Within DFT (LDA), NbTaTi10Sb4 (I-42m) (remark: doubtful: it includes the strain energy of another functional's geometry) is found to have an enthalpy of mixing ΔH_mix from the P-4m2 end members Ti5TaSb2 and Ti5NbSb2 of -0.364 meV per atom.